Relaxed structures from a DFT study of Al on W's site beside a vacancy of S in free-standing monolayer 2H-WS2

They can include metastable forms and reference structures, such as a clean host or a free molecule. Learned potentials proposed many of the starting structures, and made any amorphous part.

A slab (AlS71W35, charge +1), relaxed in HSE06:
107
Lattice="18.9535 0 0 -9.4768 16.4142 0 0 0 19" pbc="T T F"
S -7.759 15.428 7.847
S 7.758 15.428 7.847
S 9.477 12.687 7.944
S 3.16 1.837 7.979
S 6.325 1.842 8.006
S 9.477 1.831 8.024
S 12.628 1.842 8.006
S 15.793 1.837 7.979
S -1.608 4.63 7.956
S 1.607 4.63 7.956
S 4.748 4.575 8.021
S 7.899 4.564 8.033
S 11.054 4.564 8.033
S 14.205 4.576 8.021
S -3.168 7.315 8.026
S 0 7.323 8.019
S 3.168 7.314 8.026
S 6.318 7.291 8.03
S 9.477 7.283 8.031
S 12.635 7.292 8.03
S -4.729 10.017 8.019
S -1.577 10.037 8.022
S 1.577 10.037 8.022
S 4.729 10.017 8.019
S 7.887 9.997 8.013
S 11.066 9.997 8.013
S -6.289 12.715 7.976
S 6.289 12.715 7.976
S -3.142 12.753 8.009
S 0 12.766 8.018
S 3.142 12.753 8.009
S -4.67 15.477 7.963
S -1.566 15.504 8.014
S 1.566 15.505 8.014
S 4.67 15.477 7.963
S 0 1.68 8.35
Al 9.477 15.908 9.27
W -1.591 2.895 9.494
W 1.59 2.895 9.494
W 7.905 13.611 9.492
W 11.048 13.611 9.492
W -4.732 13.673 9.547
W 4.732 13.673 9.546
W -6.256 16.384 9.481
W 6.256 16.384 9.48
W 6.321 0.007 9.558
W 9.477 0.006 9.579
W 12.632 0.007 9.558
W 4.733 2.743 9.557
W 7.895 2.736 9.584
W 11.058 2.736 9.584
W 14.22 2.744 9.557
W -3.159 5.49 9.585
W 0 5.477 9.559
W 3.159 5.49 9.585
W 6.317 5.475 9.591
W 9.477 5.469 9.595
W 12.637 5.475 9.591
W -1.584 8.22 9.582
W 1.584 8.22 9.582
W 4.742 8.21 9.59
W 7.897 8.195 9.588
W 11.056 8.195 9.588
W 14.212 8.21 9.59
W -6.309 10.928 9.568
W -3.158 10.941 9.58
W 0 10.948 9.583
W 3.158 10.941 9.58
W 6.308 10.928 9.568
W 9.477 10.917 9.555
W -1.577 13.679 9.575
W 1.577 13.679 9.575
S -7.918 15.573 10.964
S 7.917 15.573 10.965
S 3.062 1.823 11.056
S 6.297 1.824 11.128
S 9.477 1.823 11.144
S 12.656 1.824 11.128
S 15.891 1.823 11.056
S -1.56 4.582 11.147
S 1.559 4.582 11.147
S 4.732 4.552 11.135
S 14.221 4.552 11.135
S -3.16 7.307 11.148
S 0 7.299 11.129
S 3.159 7.307 11.148
S -4.74 10.037 11.143
S -1.58 10.039 11.144
S 1.58 10.039 11.144
S 4.74 10.037 11.143
S 7.897 10.03 11.131
S 11.056 10.03 11.131
S -6.335 12.774 11.099
S -3.166 12.773 11.127
S 0 12.774 11.139
S 3.167 12.773 11.127
S 6.335 12.774 11.099
S 9.477 12.759 11.085
S -4.741 15.504 11.097
S -1.586 15.508 11.13
S 1.586 15.508 11.13
S 4.741 15.504 11.097
S 7.894 4.555 11.15
S 11.059 4.555 11.15
S 6.318 7.295 11.153
S 9.477 7.291 11.153
S 12.635 7.295 11.153

A slab (AlS71W35, net moment 1 μB), relaxed in HSE06:
107
Lattice="18.9535 0 0 -9.4768 16.4142 0 0 0 19" pbc="T T F"
S -7.771 15.431 7.85
S 7.772 15.431 7.852
S 3.17 1.844 7.969
S 6.326 1.841 8.005
S 9.477 1.832 8.022
S 12.627 1.841 8.005
S 15.783 1.844 7.968
S -1.606 4.609 7.958
S 1.606 4.609 7.958
S 4.747 4.577 8.019
S 7.899 4.565 8.032
S 11.054 4.565 8.032
S 14.206 4.577 8.019
S -3.166 7.309 8.021
S 0 7.318 8.009
S 3.165 7.309 8.021
S 6.318 7.292 8.03
S 9.477 7.286 8.032
S 12.636 7.292 8.03
S -4.73 10.017 8.016
S -1.577 10.034 8.016
S 1.577 10.034 8.016
S 4.729 10.017 8.017
S 7.888 10.002 8.013
S 11.065 10.002 8.013
S -6.29 12.719 7.974
S 6.289 12.719 7.974
S 9.477 12.698 7.952
S -3.144 12.754 8.005
S 0 12.765 8.012
S 3.143 12.754 8.005
S -4.676 15.481 7.96
S -1.566 15.504 8.008
S 1.565 15.504 8.008
S 4.676 15.481 7.96
S 0 1.667 8.326
Al 9.478 15.93 9.292
W -1.586 2.854 9.49
W 1.586 2.853 9.49
W 0 5.474 9.548
W 7.896 13.616 9.496
W 11.057 13.617 9.496
W -4.734 13.674 9.542
W 4.733 13.673 9.542
W -6.26 16.407 9.475
W 6.259 16.406 9.475
W 6.324 0.003 9.554
W 9.477 0.004 9.574
W 12.63 0.003 9.554
W 4.733 2.745 9.554
W 7.895 2.736 9.581
W 11.058 2.736 9.581
W 14.22 2.745 9.554
W -3.155 5.487 9.58
W 3.155 5.487 9.58
W 6.316 5.474 9.589
W 9.477 5.469 9.593
W 12.637 5.474 9.589
W -4.738 8.208 9.586
W -1.582 8.215 9.575
W 1.581 8.215 9.575
W 4.737 8.208 9.586
W 7.896 8.198 9.587
W 11.057 8.198 9.587
W -6.308 10.931 9.566
W -3.157 10.941 9.574
W 0 10.946 9.576
W 3.156 10.941 9.574
W 6.307 10.931 9.566
W 9.476 10.922 9.556
W -1.577 13.679 9.568
W 1.576 13.679 9.568
S -7.917 15.575 10.97
S 7.919 15.575 10.968
S 3.078 1.82 11.057
S 6.298 1.822 11.123
S 9.477 1.822 11.139
S 12.655 1.821 11.123
S 15.875 1.82 11.056
S -1.551 4.563 11.131
S 1.551 4.563 11.131
S 4.728 4.553 11.132
S 7.893 4.555 11.147
S 11.06 4.555 11.147
S 14.225 4.553 11.132
S -3.154 7.301 11.142
S 0 7.29 11.12
S 3.154 7.301 11.142
S 6.315 7.295 11.149
S 12.638 7.295 11.149
S -4.737 10.037 11.138
S -1.578 10.035 11.136
S 1.578 10.035 11.136
S 4.736 10.037 11.138
S 7.896 10.033 11.129
S 11.057 10.033 11.129
S -6.33 12.776 11.099
S -3.166 12.774 11.12
S 0 12.772 11.131
S 3.166 12.774 11.12
S 6.329 12.776 11.1
S 9.477 12.766 11.083
S -4.747 15.508 11.088
S -1.585 15.506 11.125
S 1.585 15.506 11.125
S 4.746 15.508 11.089
S 9.477 7.293 11.15

A slab (AlS71W35, net moment 3 μB), relaxed in HSE06:
107
Lattice="18.9535 0 0 -9.4768 16.4142 0 0 0 19" pbc="T T F"
S 9.477 12.71 7.943
S -7.76 15.442 7.852
S 7.759 15.442 7.851
S 6.327 1.837 8.016
S 9.477 1.83 8.029
S 12.627 1.837 8.016
S 3.16 1.853 7.982
S 15.793 1.852 7.982
S -1.596 4.601 7.971
S 1.596 4.601 7.971
S 4.743 4.574 8.025
S 7.899 4.562 8.034
S 11.055 4.562 8.034
S 14.21 4.574 8.024
S -3.164 7.305 8.023
S 0 7.312 8.022
S 3.163 7.305 8.023
S 6.316 7.291 8.027
S 9.477 7.286 8.027
S 12.637 7.291 8.027
S -4.728 10.019 8.014
S -1.576 10.032 8.02
S 1.576 10.032 8.02
S 4.728 10.019 8.014
S 7.887 10.006 8.006
S 11.066 10.006 8.006
S -6.287 12.725 7.971
S 6.286 12.725 7.971
S -3.14 12.754 8.008
S 0 12.763 8.018
S 3.14 12.754 8.008
S -4.67 15.485 7.971
S -1.564 15.503 8.017
S 1.564 15.503 8.017
S 4.67 15.485 7.97
S 0 1.73 8.227
Al 9.476 16.02 9.246
W -1.6 2.854 9.529
W 1.6 2.854 9.529
W 9.477 10.93 9.546
W 7.898 13.628 9.487
W 11.055 13.628 9.487
W -4.73 13.673 9.545
W 4.73 13.673 9.545
W -6.255 16.398 9.491
W 6.255 16.398 9.49
W 6.329 0.002 9.565
W 9.477 0.003 9.583
W 12.624 0.002 9.565
W 4.734 2.742 9.567
W 7.897 2.737 9.587
W 11.057 2.737 9.587
W 14.219 2.742 9.566
W -3.156 5.484 9.582
W 0 5.471 9.563
W 3.156 5.484 9.583
W 6.316 5.474 9.59
W 9.477 5.472 9.592
W 12.637 5.474 9.59
W -4.739 8.209 9.584
W -1.582 8.214 9.581
W 1.582 8.214 9.581
W 4.738 8.209 9.584
W 7.896 8.202 9.581
W 11.057 8.202 9.581
W -6.309 10.935 9.561
W -3.157 10.94 9.576
W 0 10.944 9.581
W 3.156 10.94 9.576
W 6.308 10.935 9.561
W -1.576 13.677 9.575
W 1.576 13.677 9.575
S -7.937 15.581 10.953
S 7.936 15.581 10.953
S 3.095 1.808 11.07
S 6.304 1.822 11.133
S 9.477 1.823 11.146
S 12.649 1.822 11.133
S 15.858 1.808 11.069
S -1.559 4.573 11.148
S 1.558 4.573 11.148
S 4.732 4.556 11.138
S 7.895 4.559 11.149
S 11.058 4.559 11.149
S 14.221 4.556 11.137
S -3.159 7.303 11.144
S 0 7.296 11.13
S 3.158 7.304 11.144
S 6.318 7.299 11.146
S 9.477 7.299 11.145
S 12.635 7.299 11.146
S -4.741 10.038 11.136
S -1.58 10.035 11.14
S 1.58 10.035 11.14
S 4.741 10.038 11.136
S 7.899 10.039 11.121
S 11.054 10.039 11.121
S -6.336 12.78 11.094
S -3.167 12.77 11.125
S 0 12.768 11.138
S 3.167 12.77 11.125
S 6.336 12.78 11.093
S 9.476 12.775 11.073
S -4.74 15.498 11.101
S -1.582 15.502 11.135
S 1.582 15.502 11.135
S 4.74 15.499 11.101

A slab (AlS71W35, charge -1), relaxed in r2SCAN+rVV10:
107
Lattice="19.0199 0 0 -9.5099 16.4717 0 0 0 19" pbc="T T F"
S 3.199 1.855 7.945
S 15.82 1.855 7.949
S -7.81 15.492 7.855
S 7.809 15.493 7.857
S 6.352 1.845 7.992
S 9.511 1.837 8.009
S 12.668 1.845 7.996
S -1.611 4.6 7.965
S 1.61 4.6 7.963
S 4.763 4.596 8.008
S 7.928 4.583 8.017
S 11.093 4.583 8.019
S 14.256 4.596 8.012
S -3.173 7.328 8.011
S -0.001 7.324 8.005
S 3.172 7.329 8.009
S 6.339 7.322 8.017
S 9.51 7.318 8.019
S 12.681 7.321 8.019
S 7.917 10.048 8.003
S 11.102 10.048 8.003
S -4.745 10.052 8.007
S -1.581 10.061 8.006
S 1.58 10.062 8.005
S 4.744 10.053 8.006
S -6.308 12.768 7.963
S -3.153 12.796 7.993
S 0 12.805 8.001
S 3.153 12.797 7.994
S 6.307 12.769 7.964
S 9.509 12.767 7.958
S -4.699 15.539 7.953
S 4.698 15.54 7.956
S -1.57 15.554 7.994
S 1.571 15.555 7.996
S -0.001 1.652 8.392
Al 9.51 15.976 9.323
W 3.232 0.024 9.47
W 15.787 0.024 9.474
W -1.629 2.819 9.498
W 1.628 2.819 9.495
W 4.755 2.754 9.547
W -4.748 13.718 9.536
W 4.747 13.718 9.538
W 7.9 13.675 9.5
W 11.12 13.675 9.499
W -3.16 16.47 9.545
W 3.159 16.47 9.548
W 9.51 0.001 9.565
W 7.925 2.748 9.571
W 11.094 2.748 9.573
W 14.264 2.754 9.552
W -3.164 5.506 9.578
W 0 5.478 9.553
W 3.164 5.505 9.574
W 6.341 5.496 9.578
W 9.51 5.492 9.583
W 12.678 5.496 9.582
W -4.751 8.235 9.58
W -1.586 8.236 9.572
W 1.585 8.236 9.57
W 4.751 8.235 9.578
W 7.922 8.234 9.578
W 11.097 8.234 9.579
W -6.327 10.975 9.561
W -3.164 10.976 9.567
W 0 10.979 9.569
W 3.163 10.976 9.567
W 6.327 10.974 9.56
W 9.509 10.972 9.551
W -1.58 13.725 9.56
W 1.58 13.725 9.561
S -7.939 15.627 10.98
S 7.94 15.627 10.981
S 3.122 1.825 11.072
S 6.328 1.827 11.117
S 9.509 1.828 11.133
S 12.69 1.827 11.121
S 15.898 1.824 11.076
S -1.564 4.56 11.129
S 1.565 4.559 11.126
S 4.749 4.572 11.127
S 7.922 4.573 11.141
S 11.096 4.573 11.143
S 14.27 4.572 11.131
S -3.164 7.324 11.144
S 0 7.306 11.122
S 3.164 7.323 11.141
S 6.337 7.324 11.143
S 9.509 7.324 11.143
S 12.682 7.324 11.145
S -4.751 10.071 11.135
S -1.582 10.066 11.134
S 1.582 10.065 11.134
S 4.75 10.07 11.134
S 7.924 10.074 11.126
S 11.095 10.075 11.126
S -6.341 12.821 11.105
S -3.173 12.816 11.117
S -0.001 12.813 11.128
S 3.172 12.816 11.118
S 6.341 12.82 11.106
S 9.51 12.825 11.08
S -4.764 15.565 11.082
S -1.589 15.557 11.121
S 1.587 15.557 11.123
S 4.763 15.564 11.086

A slab (AlS71W35, charge -1, net moment 2 μB), relaxed in r2SCAN+rVV10:
107
Lattice="19.0199 0 0 -9.5099 16.4717 0 0 0 19" pbc="T T F"
S -7.8 15.494 7.844
S 7.798 15.492 7.844
S 9.51 12.755 7.945
S 6.345 1.843 8.011
S 9.51 1.837 8.029
S 12.675 1.842 8.012
S 3.165 1.861 7.973
S 15.855 1.86 7.973
S -1.594 4.614 7.959
S 1.595 4.612 7.96
S 4.757 4.588 8.021
S 7.925 4.577 8.035
S 11.095 4.577 8.035
S 14.263 4.588 8.022
S -3.173 7.329 8.019
S 0 7.347 8.007
S 3.172 7.329 8.019
S 6.337 7.316 8.028
S 9.51 7.31 8.031
S 12.683 7.315 8.029
S 7.915 10.04 8.009
S 11.104 10.04 8.009
S -4.745 10.054 8.015
S -1.583 10.071 8.015
S 1.582 10.071 8.015
S 4.744 10.053 8.014
S -6.31 12.77 7.97
S -3.154 12.801 8.006
S -0.001 12.811 8.014
S 3.152 12.801 8.005
S 6.309 12.769 7.969
S -4.694 15.54 7.962
S 4.692 15.54 7.963
S -1.571 15.558 8.014
S 1.57 15.558 8.014
S -0.001 1.69 8.202
Al 9.508 16.072 9.254
W 1.561 2.85 9.505
W -1.562 2.852 9.505
W 0 5.499 9.549
W -4.751 13.724 9.546
W 4.749 13.723 9.546
W 7.922 13.676 9.49
W 11.096 13.677 9.491
W -6.284 16.47 9.482
W 6.283 16.467 9.482
W 6.345 -0.001 9.564
W 9.509 0.002 9.584
W 12.674 -0.001 9.564
W 7.92 2.744 9.59
W 11.099 2.744 9.591
W 14.278 2.75 9.561
W 4.742 2.75 9.56
W -3.155 5.499 9.579
W 3.155 5.499 9.579
W 6.334 5.492 9.592
W 9.51 5.488 9.598
W 12.686 5.492 9.593
W -4.751 8.236 9.588
W -1.586 8.245 9.578
W 1.586 8.245 9.577
W 4.751 8.236 9.587
W 7.922 8.229 9.587
W 11.097 8.229 9.588
W -6.33 10.975 9.566
W -3.167 10.98 9.578
W 0 10.985 9.58
W 3.166 10.98 9.577
W 6.329 10.974 9.566
W 9.51 10.968 9.553
W -1.582 13.727 9.576
W 1.581 13.727 9.576
S -7.973 15.647 10.955
S 7.971 15.643 10.955
S 3.074 1.828 11.063
S 6.314 1.827 11.136
S 12.705 1.826 11.136
S 15.947 1.826 11.062
S -1.541 4.572 11.141
S 1.541 4.571 11.14
S 4.737 4.567 11.139
S 14.283 4.566 11.14
S -3.161 7.321 11.147
S 0 7.321 11.128
S 3.161 7.321 11.146
S -4.755 10.073 11.143
S -1.585 10.071 11.143
S 1.584 10.071 11.143
S 4.754 10.072 11.142
S 7.925 10.074 11.131
S 11.094 10.074 11.131
S -6.357 12.829 11.103
S -3.179 12.818 11.13
S 0 12.815 11.142
S 3.178 12.818 11.129
S 6.356 12.828 11.102
S 9.509 12.823 11.082
S -4.769 15.561 11.102
S -1.592 15.558 11.139
S 1.59 15.558 11.139
S 4.768 15.56 11.102
S 9.509 1.829 11.152
S 7.918 4.572 11.156
S 11.101 4.572 11.156
S 6.335 7.322 11.154
S 9.51 7.322 11.155
S 12.685 7.322 11.154

A slab (AlS71W35, charge -1), relaxed in HSE06:
107
Lattice="18.9535 0 0 -9.4768 16.4142 0 0 0 19" pbc="T T F"
S 3.197 1.851 7.947
S 15.756 1.851 7.946
S -7.782 15.439 7.861
S 7.783 15.44 7.863
S 6.332 1.839 7.995
S 9.477 1.831 8.01
S 12.621 1.839 7.995
S -1.609 4.583 7.964
S 1.609 4.583 7.964
S 4.75 4.583 8.011
S 7.901 4.569 8.02
S 11.053 4.569 8.02
S 14.204 4.583 8.011
S -3.162 7.304 8.012
S 0 7.297 8.007
S 3.162 7.304 8.013
S 6.318 7.298 8.021
S 9.477 7.295 8.023
S 12.635 7.298 8.021
S -4.728 10.018 8.01
S -1.576 10.026 8.008
S 1.575 10.026 8.009
S 4.728 10.018 8.01
S 7.89 10.014 8.008
S 11.063 10.014 8.008
S -6.287 12.725 7.968
S 6.286 12.725 7.968
S 9.476 12.722 7.964
S -3.143 12.752 7.997
S 0 12.759 8.003
S 3.142 12.752 7.996
S -4.682 15.486 7.957
S -1.565 15.5 7.996
S 1.564 15.5 7.995
S 4.682 15.486 7.956
S 0 1.649 8.376
Al 9.478 15.926 9.327
W 3.223 0.03 9.469
W 15.73 0.03 9.469
W 4.743 2.748 9.546
W 14.21 2.748 9.545
W 1.629 2.802 9.489
W 17.324 2.801 9.489
W 0 5.456 9.548
W 7.873 13.626 9.501
W 11.08 13.627 9.501
W -4.731 13.672 9.535
W 4.731 13.672 9.535
W -3.147 16.412 9.543
W 3.147 16.412 9.543
W 9.477 0.001 9.561
W 7.899 2.74 9.569
W 11.054 2.74 9.568
W -3.156 5.487 9.572
W 3.156 5.487 9.572
W 6.32 5.479 9.578
W 9.477 5.475 9.581
W 12.633 5.479 9.578
W -4.735 8.207 9.577
W -1.58 8.206 9.568
W 1.58 8.206 9.569
W 4.734 8.207 9.578
W 7.895 8.206 9.578
W 11.058 8.206 9.578
W -6.304 10.937 9.56
W -3.152 10.938 9.566
W 0 10.94 9.567
W 3.152 10.938 9.566
W 6.304 10.937 9.56
W 9.476 10.933 9.552
W -1.575 13.677 9.558
W 1.574 13.677 9.558
S -7.909 15.573 10.978
S 7.91 15.574 10.977
S 3.122 1.819 11.068
S 6.309 1.821 11.111
S 9.477 1.822 11.125
S 12.644 1.821 11.11
S 15.831 1.818 11.068
S -1.563 4.54 11.115
S 1.563 4.541 11.115
S 4.735 4.558 11.122
S 7.896 4.558 11.135
S 11.058 4.558 11.135
S 14.219 4.558 11.121
S -3.153 7.298 11.135
S 0 7.276 11.114
S 3.153 7.298 11.136
S 6.316 7.299 11.139
S 9.477 7.299 11.138
S 12.638 7.299 11.138
S -4.733 10.036 11.129
S -1.576 10.03 11.127
S 1.576 10.03 11.127
S 4.733 10.036 11.129
S 7.895 10.04 11.122
S 11.058 10.04 11.122
S -6.318 12.777 11.1
S -3.162 12.772 11.111
S 0 12.769 11.12
S 3.161 12.772 11.111
S 6.317 12.777 11.101
S 9.477 12.78 11.075
S -4.746 15.513 11.076
S -1.582 15.503 11.114
S 1.582 15.503 11.114
S 4.746 15.513 11.076

A slab (AlS71W35, charge -1, net moment 2 μB), relaxed in HSE06:
107
Lattice="18.9535 0 0 -9.4768 16.4142 0 0 0 19" pbc="T T F"
S -7.776 15.442 7.846
S 7.765 15.433 7.855
S 6.327 1.837 8.015
S 9.477 1.83 8.034
S 12.628 1.834 8.017
S 15.797 1.847 7.976
S 3.167 1.858 7.972
S -1.586 4.61 7.955
S 1.599 4.591 7.968
S 4.745 4.577 8.026
S 7.899 4.563 8.041
S 11.057 4.562 8.041
S 14.213 4.572 8.024
S -3.162 7.307 8.023
S 0.004 7.323 8.011
S 3.162 7.303 8.026
S 6.317 7.292 8.036
S 9.478 7.286 8.038
S 12.639 7.291 8.034
S -4.729 10.021 8.022
S -1.578 10.037 8.022
S 1.576 10.036 8.022
S 4.727 10.016 8.022
S 7.888 10.005 8.016
S 11.066 10.006 8.017
S -6.291 12.729 7.977
S 6.284 12.721 7.976
S 9.478 12.71 7.955
S -3.145 12.758 8.013
S -0.002 12.766 8.021
S 3.139 12.754 8.013
S -4.68 15.488 7.966
S -1.566 15.503 8.019
S 1.563 15.502 8.021
S 4.671 15.481 7.97
S 0 1.704 8.177
Al 9.478 16.036 9.252
W 3.215 0.013 9.477
W 1.564 2.822 9.498
W -1.562 2.851 9.498
W 0.006 5.479 9.547
W 7.892 13.623 9.493
W 11.056 13.632 9.493
W -4.737 13.679 9.547
W 4.729 13.672 9.549
W 6.258 16.397 9.487
W 6.323 -0.001 9.563
W 9.475 0.002 9.586
W 12.627 -0.001 9.566
W 4.731 2.745 9.559
W 7.895 2.736 9.591
W 11.061 2.734 9.591
W 14.227 2.739 9.56
W -3.146 5.48 9.575
W 3.147 5.48 9.582
W 6.316 5.474 9.595
W 9.479 5.47 9.6
W 12.643 5.472 9.593
W -4.735 8.209 9.589
W -1.579 8.215 9.578
W 1.582 8.216 9.58
W 4.735 8.206 9.591
W 7.896 8.201 9.591
W 11.06 8.201 9.59
W -6.308 10.939 9.569
W -3.157 10.943 9.579
W -0.001 10.946 9.583
W 3.154 10.94 9.58
W 6.306 10.934 9.568
W 9.477 10.93 9.556
W -1.578 13.68 9.578
W 1.574 13.678 9.579
S -7.955 15.605 10.949
S 7.935 15.574 10.953
S 3.078 1.826 11.061
S 6.295 1.821 11.13
S 9.477 1.823 11.148
S 12.661 1.82 11.132
S 15.89 1.813 11.052
S 1.54 4.548 11.129
S 14.235 4.55 11.134
S -1.533 4.558 11.132
S 4.724 4.552 11.136
S -3.15 7.295 11.141
S 0.002 7.292 11.123
S 3.15 7.295 11.146
S -4.738 10.039 11.14
S -1.58 10.034 11.14
S 1.577 10.035 11.142
S 4.736 10.036 11.141
S 7.897 10.039 11.13
S 11.057 10.039 11.129
S -6.337 12.789 11.1
S -3.171 12.776 11.126
S -0.003 12.77 11.14
S 3.165 12.771 11.128
S 6.331 12.779 11.101
S 9.477 12.778 11.079
S -4.758 15.513 11.095
S -1.588 15.505 11.136
S 1.582 15.503 11.136
S 4.745 15.501 11.101
S 7.893 4.556 11.154
S 11.065 4.556 11.153
S 6.315 7.297 11.152
S 9.479 7.297 11.153
S 12.642 7.296 11.151

A slab (AlS71W35, charge -1), relaxed in HSE06:
107
Lattice="18.9535 0 0 -9.4768 16.4142 0 0 0 19" pbc="T T F"
S 3.197 1.854 7.946
S 15.756 1.853 7.946
S -7.782 15.442 7.861
S 7.783 15.442 7.862
S 6.333 1.842 7.995
S 9.477 1.834 8.01
S 12.621 1.842 7.995
S -1.609 4.585 7.964
S 1.609 4.585 7.965
S 4.75 4.586 8.011
S 7.901 4.572 8.02
S 11.053 4.572 8.02
S 14.204 4.586 8.011
S -3.162 7.307 8.013
S 0 7.3 8.008
S 3.162 7.307 8.013
S 6.318 7.301 8.022
S 9.477 7.297 8.024
S 12.635 7.301 8.021
S -4.728 10.021 8.011
S -1.576 10.029 8.009
S 1.575 10.029 8.009
S 4.728 10.021 8.011
S 7.89 10.016 8.008
S 11.063 10.017 8.008
S -6.287 12.728 7.968
S 6.286 12.727 7.968
S 9.477 12.725 7.965
S -3.143 12.755 7.997
S 0 12.762 8.003
S 3.142 12.755 7.997
S -4.682 15.489 7.956
S -1.565 15.502 7.995
S 1.564 15.502 7.995
S 4.682 15.488 7.956
S 0 1.652 8.371
Al 9.478 15.929 9.326
W 3.223 0.033 9.469
W 6.33 0 9.543
W 12.624 0 9.543
W 15.73 0.032 9.468
W 1.628 2.804 9.488
W 4.743 2.75 9.545
W 14.211 2.75 9.545
W 17.326 2.804 9.488
W 0 5.459 9.549
W 7.873 13.629 9.501
W 11.079 13.629 9.501
W -4.731 13.675 9.535
W 4.731 13.675 9.535
W 9.477 0.004 9.561
W 7.899 2.742 9.569
W 11.054 2.742 9.569
W -3.156 5.489 9.572
W 3.155 5.489 9.572
W 6.321 5.481 9.578
W 9.477 5.477 9.582
W 12.633 5.481 9.578
W -4.735 8.21 9.578
W -1.58 8.209 9.569
W 1.58 8.209 9.569
W 4.734 8.21 9.578
W 7.895 8.209 9.579
W 11.058 8.209 9.579
W -6.305 10.939 9.561
W -3.152 10.941 9.566
W 0 10.943 9.567
W 3.152 10.941 9.566
W 6.304 10.939 9.561
W 9.477 10.936 9.553
W -1.575 13.68 9.558
W 1.574 13.68 9.558
S -7.909 15.577 10.978
S 7.91 15.577 10.976
S 3.122 1.821 11.068
S 6.309 1.823 11.11
S 9.477 1.824 11.125
S 12.645 1.823 11.11
S 15.832 1.821 11.067
S -1.563 4.542 11.115
S 1.562 4.542 11.115
S 4.735 4.56 11.122
S 7.896 4.56 11.135
S 11.058 4.56 11.135
S 14.219 4.56 11.122
S -3.153 7.3 11.136
S 0 7.279 11.115
S 3.153 7.3 11.136
S 6.316 7.302 11.139
S 9.477 7.302 11.139
S 12.638 7.302 11.139
S -4.733 10.039 11.129
S -1.576 10.032 11.128
S 1.576 10.032 11.128
S 4.733 10.039 11.129
S 7.895 10.043 11.123
S 11.058 10.043 11.122
S -6.318 12.78 11.101
S -3.162 12.775 11.111
S 0 12.771 11.121
S 3.161 12.775 11.111
S 6.317 12.78 11.101
S 9.476 12.783 11.076
S -4.747 15.516 11.076
S -1.582 15.506 11.114
S 1.582 15.506 11.114
S 4.746 15.515 11.076

A slab (AlS71W35, charge -2, net moment 1 μB), relaxed in r2SCAN+rVV10:
107
Lattice="19.0199 0 0 -9.5099 16.4717 0 0 0 19" pbc="T T F"
S 3.185 1.867 7.95
S -7.807 15.494 7.85
S 7.807 15.495 7.851
S 6.35 1.841 8.004
S 9.51 1.836 8.022
S 12.669 1.841 8.005
S 15.834 1.867 7.951
S -1.596 4.593 7.964
S 1.595 4.593 7.964
S 4.759 4.594 8.015
S 7.925 4.581 8.029
S 11.094 4.581 8.029
S 14.261 4.594 8.016
S -3.169 7.325 8.016
S 0 7.333 8.008
S 3.168 7.325 8.016
S 6.337 7.321 8.026
S 9.51 7.317 8.029
S 12.682 7.321 8.026
S 7.916 10.05 8.009
S -4.743 10.053 8.013
S -1.581 10.065 8.013
S 1.58 10.065 8.013
S 4.742 10.053 8.014
S 11.103 10.05 8.009
S -6.305 12.771 7.965
S -3.151 12.799 8.002
S 0 12.806 8.01
S 3.151 12.799 8.002
S 6.304 12.772 7.966
S 9.509 12.776 7.958
S -4.698 15.542 7.957
S 4.698 15.542 7.958
S -1.57 15.554 8.005
S 1.57 15.554 8.006
S -0.001 1.684 8.207
Al 9.51 16.085 9.275
W 3.232 0.029 9.474
W 15.788 0.029 9.475
W -1.592 2.804 9.5
W 1.591 2.804 9.499
W 0 5.484 9.549
W -7.9 13.685 9.495
W -4.748 13.722 9.541
W 4.747 13.722 9.542
W 7.9 13.685 9.496
W 9.51 -0.001 9.577
W 7.922 2.746 9.582
W 11.097 2.746 9.583
W 4.746 2.752 9.552
W 14.273 2.752 9.553
W -3.153 5.496 9.575
W 3.153 5.496 9.574
W 6.336 5.495 9.587
W 9.51 5.491 9.592
W 12.683 5.495 9.587
W -4.748 8.234 9.585
W -1.585 8.238 9.576
W 1.584 8.238 9.576
W 4.747 8.234 9.584
W 7.921 8.236 9.585
W 11.098 8.236 9.585
W -6.326 10.979 9.564
W -3.163 10.978 9.575
W 0 10.98 9.577
W 3.162 10.978 9.575
W 6.325 10.979 9.565
W 9.509 10.979 9.553
W -1.58 13.725 9.57
W 1.579 13.725 9.571
W -3.162 16.465 9.556
W 3.162 16.465 9.556
S -7.966 15.643 10.955
S 7.967 15.643 10.956
S 3.104 1.826 11.068
S 6.32 1.825 11.125
S 9.509 1.828 11.143
S 12.699 1.825 11.126
S 15.916 1.826 11.069
S -1.548 4.548 11.127
S 1.547 4.548 11.126
S 4.74 4.568 11.132
S 7.919 4.573 11.149
S 11.1 4.573 11.15
S 14.279 4.569 11.133
S -3.159 7.315 11.144
S 0 7.307 11.126
S 3.159 7.315 11.144
S 6.334 7.324 11.149
S 9.51 7.327 11.149
S 12.685 7.324 11.149
S -4.751 10.072 11.139
S -1.583 10.066 11.141
S 1.582 10.066 11.141
S 4.75 10.071 11.139
S 7.924 10.081 11.129
S 11.095 10.081 11.128
S -6.346 12.829 11.106
S -3.176 12.818 11.124
S 0 12.812 11.137
S 3.175 12.818 11.125
S 6.345 12.829 11.106
S 9.51 12.838 11.075
S -4.771 15.565 11.092
S -1.591 15.556 11.132
S 1.59 15.556 11.133
S 4.771 15.565 11.093
